Calculated properties

We ran LDA (VWN) on NiSi (Pmmn) and found that its average DOS within approximately ±0.2 eV of the Fermi level is 0.275 states/eV per atom and its ⟨v<sub>F</sub>⟩ is 5.900 10⁵ m/s. When rhombohedral GeSi<sub>2</sub>C<sub>2</sub> (#160) (under biaxial strain of +0.8% in the (0001) plane) is calculated with GFN1-xTB (tight binding), the average DOS within approximately ±0.2 eV of the Fermi level is 0.128 states/eV per atom. We ran DFT-PBEsol on orthorhombic In<sub>3</sub>GaSbBi<sub>3</sub> (#25) (uniaxially strained by +1% along [100]) and found that its average DOS within approximately ±0.2 eV of the Fermi level is 0.315 states/eV per atom, its strain energy per atom is 0.443 meV atom⁻¹ and its uniaxial stress (+ tensile, − compressive) is 0.417 GPa. When orthorhombic VTiZr<sub>2</sub>C<sub>4</sub> (#47) (uniaxially strained by +1% along [100]) is calculated with DFT-PBE, the average DOS within approximately ±0.2 eV of the Fermi level is 0.321 states/eV per atom, the strain energy per atom is 1.409 meV atom⁻¹ and the uniaxial stress (+ tensile, − compressive) is 3.948 GPa. When HfZr (P-6m2) is calculated with DFT-r2SCAN, the average DOS within approximately ±0.2 eV of the Fermi level is 0.743 states/eV per atom and the ⟨v<sub>F</sub>⟩ is 3.873 10⁵ m/s. When rhombohedral GeSb<sub>2</sub>Se<sub>4</sub> (#166) is calculated with LAK, the average DOS within approximately ±0.2 eV of the Fermi level is 0.336 states/eV per atom. We ran DFT (LDA) on hexagonal dinickel germanide (#194) (fixed Ni<sub>2</sub>Si cell) (remark: doubtful: the average over energy may be far from the value at the Fermi level itself, and can even change the other way) and found that its average DOS within approximately ±0.2 eV of the Fermi level is 0.531 states/eV per atom. When rock-salt TiC (Fm-3m) (at 12 GPa) is calculated with AM05, the average DOS within approximately ±0.2 eV of the Fermi level is 0.147 states/eV per atom. When Sr2NbTiO6 (P4/mmm) is calculated with DFT-PBE, the average DOS within approximately ±0.2 eV of the Fermi level is 0.201 states/eV per atom. We ran DFT-PBE on rhombohedral K<sub>2</sub>Br<sub>3</sub> (#167) (at 4 GPa) (remark: doubtful) and found that its average DOS within approximately ±0.2 eV of the Fermi level is 0.638 states/eV per atom. We ran DFT-PBEsol on crednerite MnCuO<sub>2</sub> (uniaxially strained by +1.5% along [010]) (remark: doubtful) and found that its average DOS within approximately ±0.2 eV of the Fermi level is 0.128 states/eV per atom, its spin polarization P close to the Fermi level is 75.16 % and its uniaxial stress (+ tensile, − compressive) is 2.499 GPa. When monoclinic ordered PtPdSi<sub>0.5</sub>Ge<sub>1.5</sub> (#6) is calculated with DFT (LDA), the average DOS within approximately ±0.2 eV of the Fermi level is 0.257 states/eV per atom.